GGA-PBEsol gives an indium substitutional on molybdenum (site 2 of 3) in TaMoN2 (#143) (1 of 9 replaced) a substitution energy of 2.36 eV.